Computed values

We ran HSE06-D3(BJ) on r²SCAN+rVV10 geometries on a bilayer of α-In2Se3-type Al2Te3 (fourfold side down) midway between AbBcA BcCaB and AbBcA CaAbC stacking (stacking sequence read from the bottom up, capital letters denote anions) (remark: not checked against measurements; rough, as the gap is nearly or fully closed; sensitive to the layer spacing, which this method didn't relax) and found that its energy of this stacking minus that of AbBcA BcCaB stacking is 37.51 meV per unit cell.
We ran r²SCAN on Ge replacing Cu at the Σ5 (310) symmetric tilt boundary about [001] in the θ phase CuAl2 (in the boundary plane on an Cu site, 1 solute per 0.91 nm²) (remark: not checked against measurements) and found that its solute binding energy relative to a substitutional site in bulk CuAl2, negative if bound is 0.03 eV.
When La,V-codoped polar orthorhombic HfO2 (Pca2₁) with 9.38% La and 9.38% V on the cation sites (fully relaxed, single Hf26La3V3O64 SQS) is calculated with r²SCAN+rVV10 (remark: not checked against measurements; the polar phase is strongly distorted), the VRH bulk modulus is 118 GPa and the arithmetic mean of the Voigt and Reuss shear moduli is 64 GPa.
When the Si_In–V_P complex in InP (indium monophosphide) (lowest-energy structure taken separately for each charge) is calculated with DD-r²SCAN, the relaxation volume of the defect with charge 0 is -26.5 Å3, the min. slope of formation energy vs. (001) biaxial tensile strain across orientational variants of the defect, charge 0 is 72 meV/%, the (dE_f/dε_∥)_max over orientations, (001) biaxial strain, tension positive, q = 0 is 177 meV/%, the lowest slope of formation energy vs. tensile strain among defect orientations, uniaxial stress along [110], charge 0 is -5 meV/% and the maximum ∂E_form/∂ε over orientations, uniaxial tension along [110] with lateral relaxation, charge state 0 is 159 meV/%.
We ran HSE06-D3(BJ)//r²SCAN+rVV10 with a CCSD(T) cluster correction on the etch step (*C)3CH + O(g) → (*C)3C• + OH(g) (O• taking H) on H-terminated diamond(111) with one H per top C atom (lateral cell area of 0.88 nm²) (remark: not checked against measurements; other bonds change too) and found that its E_des of the gaseous product is 4.43 eV.
When a C atom (in C5H5; bonded to H and 2 C; one of 4 alike) of the adsorbed product of the step Si-H* + CoCp2 → Si-C5H5* + CoH(C5H5) on H–Si(100)(2×1) with one Si–H bond per dimer atom (areal coverage of 0.85 per square nanometer) is calculated with r²SCAN ΔSCF on r²SCAN+rVV10 geometries (remark: the product may have lower forms), the C 1s binding energy (referenced to the vacuum level of the adsorbate-free surface, calibrated to one measured line) is 288.75 eV.
When the reaction Mo(CH2CHCH2)Cp(CO)2* → Mo(cyclo[CCHCHCHCH])(CH2CHCH2)(CO)2* + H* on Mo(110) precovered with 11.4 O per nm² (simulation cell of 1.75 nm² in the surface plane) is calculated with harmonic transition-state theory on r²SCAN+rVV10//rev-vdW-DF2 (remark: the same calculation in rev-vdW-DF2 missed its lab check on clean surfaces' barriers; the layer has a lower arrangement that the search missed; the layer rearranges into a higher form than its reference, and a lower one may exist; may be too fast, as any rise to the separated fragments isn't counted), the log10 of the reactive sticking probability at 300 °C, assuming no blocking by the layer is -6.4.
When H interstitial in amorphous In-W-Zn-O (In:W:Zn = 3:1:2) (N = 155 atoms, sample 6, EF − E_CBM = 0, with respect to ½H2) is calculated with HISS (remark: a learned potential made the glass; the activation energy is too high, to judge by measurements on In-Ga-Zn oxides), the E_form,min + E_mig (long-range), charge +1 is 0.92 eV.
When an isolated Bi adatom on a 1T-SnS2 monolayer (without surface reaction) is calculated with HSE06+D3(BJ)//r²SCAN+rVV10 (remark: the same calculation in r2SCAN+rVV10 missed its lab check; the intact adatom is only metastable), the energy released on adsorbing a free atom from vacuum (positive if exothermic) is 0.75 eV.
When the reaction Ni(tmeda)Cl2* → Ni(CH3N(CH3)CH2CHN(CH3)CH3)Cl2* + H* on Ni(111) (tmeda: tetramethylethylenediamine) is calculated with rev-vdW-DF2 (remark: this method missed its lab check; the barrier may be far too high, as the path may not begin at the reactant's lowest pose; it probably has a faster way to split; only an estimate, as no saddle converged), the barrier height from the adsorbed reactant to the transition state is 1.50 eV and the ETS − E(gas-phase reactant) is -0.71 eV.
When the band of the C-C stretch of CH bonded to two C and Ru (mixed with the bend of CH bonded to two C and Ru; scissor of CH2 bonded to two C; one mode per cell) at the reacting site after the step Ru(chd)(CO)3 → Ru(chd)(CO)2* + CO (chd = 1,3-cyclohexadiene) on hydroxylated alpha-Al2O3 (0001) carrying 15.3 × 10¹⁴ bridging OH/cm² (lateral cell size 1.4 nm²) is calculated with rev-vdW-DF2 (remark: not checked against measurements; the product may have lower forms), the IR intensity per cell with the field normal to the surface is 0.0 km/mol.
When CH2CCH2* on NiSi2(111) (Si-terminated) with 15.6 Ni per nm² pre-adsorbed (simulation cell of 1.15 nm² in the surface plane) is calculated with rev-vdW-DF2 (remark: this method missed its lab check on clean surfaces), the adsorption energy (negative values indicate binding) is -1.49 eV and the change in adsorption energy relative to the clean surface (positive = weaker binding) is 0.55 eV.
We ran RPBE on r²SCAN geometries on K diffusion by exchange with a vacancy in TiN (titanium(III) nitride) in No. 225 (substitutional on the Ti site, paired with V_Ti) (remark: not checked against measurements) and found that its impurity–vacancy binding energy (positive if attractive) is 0.02 eV.
We ran harmonic transition-state theory on optB88-vdW//rev-vdW-DF2 on *MoOCl4 + *SiCl3 → *MoOCl3 + *SiCl4 on Si-terminated Mo5Si3(110) (remark: the same calculation in rev-vdW-DF2 missed its lab check on barriers; a bond is so stretched that an adsorbate may be little more than its pieces; the barrier may be too low, as DFT didn't follow the whole path; a much lower path may exist) and found that its base-10 logarithm of the per-site reverse rate constant in s⁻¹ at 300 °C and unit coverages is 3.7.
We ran HISS on W_Si in zinc-blende carborundum (M_tot = 1 μ_B at q = +1, M_tot = 2 μ_B at q = 0) (remark: such values missed their lab check) and found that its Franck–Condon energy EFC in final charge state +1, from the ground-state geometry of initial charge state 0 is 0.35 eV, its electron–phonon coupling strength (Huang–Rhys factor) in charge state +1, from the geometry of charge state 0 is 4.1, its effective vibrational energy ħΩ of the charge +1 state along the +1/0 configuration coordinate is 80 meV, its Franck–Condon energy EFC in final charge state 0, from the ground-state geometry of initial charge state +1 is 0.35 eV, its electron–phonon coupling strength (Huang–Rhys factor) in charge state 0, from the geometry of charge state +1 is 4.1 and its effective vibrational energy ħΩ of the charge 0 state along the +1/0 configuration coordinate is 78 meV.
We ran LAK with a full core hole on r²SCAN geometries on an O atom (neighbours Ga at 1.80 Å (which has 4 O), Ga at 1.88 Å (4 O), In at 2.13 Å (5 O); 1.42 Å from the defect) at an O vacancy (charge +2; the missing O was bonded to 1 In and 2 Ga; nearest metals Ga at 1.7 Å, Ga at 1.9 Å, In at 2.2 Å, In at 3.2 Å and Ga at 3.5 Å) in amorphous In-Ga-O with In:Ga = 1:2 (smeared by 1 eV, energy axis anchored to the peak position measured for ZnO) (remark: not checked against measurements; a learned potential made the glass) and found that its absolute height of the 1st of 3 peaks in the oxygen K-edge absorption spectrum is 1.25 Mb, its O K-edge XAS intensity at the top of peak 2 of 3 (as a cross section) is 0.64 Mb and its peak absorption cross section σ_peak at the oxygen K edge (3rd peak out of 3) is 0.69 Mb.
When the reaction Ga-O + H2O → Ga-OH + H-O of one molecule with one Ga-O bond in InGaZnO4 in the amorphous state (for cleavage of one typical Ga–O bond of length 1.84 Å, Ga center bound to 4 O, departing O bound to 2 Ga and 1 Zn, angles at O of 118° and 122° to the bond) is calculated with rev-vdW-DF2 on r²SCAN+rVV10 geometries (remark: barely checked against measurements; a learned potential made the glass; other bonds change too; probably about 0.2 eV too low, to judge by coupled cluster on molecules; the search is unsure in glasses with a metal; the attacked bond doesn't fully break; includes a lasting rearrangement of the glass), the transition state energy ETS (referenced to the free gas and pristine glass) is 1.55 eV.
We ran DD-PBE0 on HSE06 geometries on Hf on Si's site next to Mg on Si's site in beta-Si3N4 in P63/m (charge -1, spin 1/2, about Cs symmetry) and found that its total spin population on the Hf atoms is -0.01 electrons, its total spin population on the Mg atoms is 0.00 electrons, its total spin population on the N atoms is 1.00 electrons and its total spin population on the Si atoms is 0.01 electrons.
We ran HSE06 on r²SCAN+rVV10 geometries on a free-standing (112) film of 8 cation layers cut from tetragonal (P42/nmc) HfO2 (indexed on a 3.6 × 3.6 × 5.2 Å cell, at +3% biaxial strain, bare) (remark: not checked against measurements; it may have no barrier to the lower form; only metastable; the k-mesh can miss a band edge) and found that its average bulk-based EA of the two surfaces is 0.81 eV.
When CH3CH* → CH3C* + H* on the Ni/Si-terminated NiSi(010) surface (lattice parameters b < a < c) is calculated with optB88-vdW//rev-vdW-DF2 (remark: not checked against measurements), the reaction energy at infinite separation of the adsorbed species is 0.24 eV.
When the La_Zr–W_Hf complex in ordered Hf0.5Zr0.5O2 in No. 7 (polar orthorhombic phase, Hf and Zr in alternate (001) planes, charge -2, spin 3/2, about C1 symmetry, nucleus: La with 8 O at 2.21 to 2.83 Å, part of the defect, 3.65 Å from the atom with the most spin) is calculated with HSE06, the net spin within the atom's Voronoi cell is 0.011 electrons, the d-orbital spin population in the atom's PAW sphere is 0.006 electrons and the f-projected spin magnetization within the atom's PAW sphere is 0.003 electrons.
When AlI3 adsorbed on Al-terminated NiAl(100) is calculated with rev-vdW-DF2 (remark: some starts fell apart, so it may be short-lived), the shortest adsorbate-surface Al-Al bond length is 2.54 Å, the shortest interfacial I–Al bond, adsorbate I to surface Al is 2.70 Å and the r_max(Al–I), adsorbate-internal bonds is 3.00 Å.
We ran r²SCAN+rVV10 on the removal of one surface atom as H2O(g) on previously adsorbate-free (110) face of rutile-structure GeO2 loaded with 1.9 HBr per square nanometer (lateral cell area of 1.07 nm²) (remark: not checked against measurements; an upper bound; sensitive to the slab's thickness) and found that its lowest removal energy found among the sites, with any ligands supplied by the surface is 4.41 eV.
When Mg on Al's site next to O on N's site in wurtzite AlN in P63mc (charge +1, spin 1/2, about Cs symmetry, nucleus: Al with 4 N at 1.87 to 1.91 Å, 1.91 Å from the atom with the most spin) is calculated with PBEsol on HSE06 geometries (remark: the isotropic part lacks core polarization), the isotropic hyperfine parameter a for ²⁷Al is -13.4 MHz and the ²⁷Al dipolar hyperfine coupling b (A∥ = a_iso + 2b) is 0.80 MHz.